Q: What does DFT-r2SCAN give for ScPaVO6 in C2?
A: The electron DOS effective mass is 12 m_0, the conduction band effective density of states Nc at 300 K is 1.1e+21 per cm³, the E(next same-spin CB) − E(lowest CB) is 0.00 eV, the ΔE from CBM to opposite-spin CBM is 0.58 eV, the hole mass is 10 m_0 and the density of states effective mass of holes is 8.5 m_0.

Q: What does DFT-r2SCAN give for CaAcTcN4 in P21/m?
A: The effective hole mass parallel to b is 0.77 m_0, the hole effective mass at 2° from the a axis is 5.4 m_0 and the hole effective mass at 2° from the c* axis is 26 m_0.

Task: estimate the DFT-r2SCAN result for Hf4GeC2As in P-6m2.
Answer: shear modulus μ 109 GPa, Young's modulus E 269 GPa, Poisson ratio (ν) 0.24, crystal density 11.6 g/cm3, bulk modulus (K) 171 GPa and universal anisotropy index A^U 0.12

Task: estimate the DFT-r2SCAN result for lithium uranate in Pnma.
Answer: computed min. direct gap 2.38 eV and computed Eg^SOC 1.95 eV

Task: estimate the DFT-r2SCAN result for BaAgGe in Pmma.
Answer: mean Bader atomic volume of barium 28.9 Å3, mean Bader atomic volume of silver 29.8 Å3 and mean Bader atomic volume of germanium 28.2 Å3

Task: estimate the DFT-HSE06 result for C22H34MnN6O12 in P-1.
Answer: computed min. direct gap 2.72 eV

Q: What does DFT-r2SCAN give for AcBiSnO6 in P-31c?
A: The energy above the convex hull is 0.0 meV/atom, the cohesive energy is 4.98 eV per atom, the crystal density is 7.65 g/cm3 and the ΔEf with SOC is -2.019 eV per atom.

Q: What does DFT-r2SCAN give for Na3Rh2PuS6 in C2/m?
A: The effective hole mass parallel to b is 2.6 m_0, the hole effective mass along a is 3.2 m_0 and the effective mass of holes along c* is 46 m_0.

Q: What does DFT-r2SCAN give for koutekite (Cu5As2)?
A: The mean interband ε″ (800–2500 nm) is 21.

Q: What does r2SCAN+rVV10 shifted to the HSE06 gap give for ZnZrCl6 in P-31c?
A: The real part of the refractive index at 589 nm with the electric field perpendicular to c is 1.98 and the RI at 589 nm (along c) is 1.93.

Task: estimate the r2SCAN+rVV10 result for TlCdBr2Cl in P4/mmm.
Answer: electric field gradient Vzz at Tl -1.90 ×10²¹ V/m², asymmetry parameter of the electric field gradient at Tl 0.00, electric field gradient Vzz at Cd -2.89 ×10²¹ V/m², asymmetry parameter of the electric field gradient at Cd 0.00, electric field gradient Vzz at Br 21.6 ×10²¹ V/m² and asymmetry parameter of the electric field gradient at Br 0.08

Q: What does DFT-r2SCAN give for Ti5VN3 in Cmmm?
A: The mean Bader effective charge QB of Ti is 1.09 e, the mean Bader effective charge QB of V is 0.58 e and the mean Bader effective charge QB of N is -2.00 e.

Q: What does DFT-r2SCAN give for GdPdIn in P-62m?
A: The electron occupation of the 5d subshell per gadolinium atom is 2.0, the occupied Gd 5d band centre relative to EF is -2.32 eV, the electron occupation of the 4f subshell per gadolinium atom is 7.0, the occupied Gd 4f band centre relative to EF is -5.53 eV, the electron occupation of the 4d subshell per palladium atom is 9.3 and the occupied Pd 4d band centre relative to EF is -3.34 eV.

Task: estimate the r2SCAN+U+rVV10 result for RbKCuBr4 in P21/m.
Answer: mean atomic volume 31.7 Å³ per atom

Q: What does DFT-r2SCAN give for Nb3V3Ir2 in R32?
A: The ε2 at 0.5 eV excluding the intraband (Drude) term is 79, the ε2 at 0.75 eV excluding the intraband (Drude) term is 87, the ε2 at 1 eV excluding the intraband (Drude) term is 57, the ε2 at 1.25 eV excluding the intraband (Drude) term is 45, the ε2 at 1.5 eV excluding the intraband (Drude) term is 49 and the ε2 at 2 eV excluding the intraband (Drude) term is 40.

Task: estimate the DFT-r2SCAN result for CaIrPdGa2 in P4/nmm.
Answer: electric field gradient Vzz at Ca 2.01 ×10²¹ V/m², asymmetry parameter of the electric field gradient at Ca 0.00, Ca NQCC (absolute value) 1.98 MHz, highest pure quadrupole resonance frequency of calcium 0.424 MHz, electric field gradient Vzz at Pd 6.25 ×10²¹ V/m² and asymmetry parameter of the electric field gradient at Pd 0.00